Task: estimate the MACE-MPA-0 (machine-learned potential) result for monoclinic MgZn3SeSTe2 (Cm).
Answer: formation energy -0.74 eV per atom

Task: estimate the LDA result for SrCd5 (F-43m).
Answer: formation energy -0.16 eV per atom

Q: What does PBEsol give for Au15AgSn4 (P4/mmm) (remark: without LO-TO splitting)?
A: The highest zone-center phonon is 148 cm⁻¹.

Task: estimate the PET-MAD-S 1.6 (machine-learned potential) result for Pb3BeS4 (P4/mmm).
Answer: lowest optical phonon at the zone centre (negative if imaginary) -363.0 cm⁻¹

Q: What does PBEsol give for trigonal AlSiO3 (P-31m) (-1% strain applied along the [1-100] axis) (remark: doubtful)?
A: The electron effective mass is 1.09 electron masses.

Task: estimate the r²SCAN result for rhombohedral Nb3WS6 (R3) (remark: doubtful: the average over energy may be far from the value at the Fermi level itself, and can even change the other way).
Answer: density of states within about 0.2 eV of the Fermi level 0.607 states/eV per atom

Q: What does GW (G₀W₀@PBEsol) give for monoclinic C7H4BrNS (P21) (1.5 GPa)?
A: The calculated smallest direct gap is 4.137 eV.

Q: What does PBEsol give for Al2SSe2 (Cc)?
A: The electron effective mass is 0.22 electron masses.